Simulation summary

| crystal | space group | method | V/N [Å³ per atom] |
|---|---|---|---|
| Mg<sub>3</sub>Mn<sub>5</sub>O<sub>16</sub>B<sub>4</sub> | P1 | r2SCAN+U | 9.9 |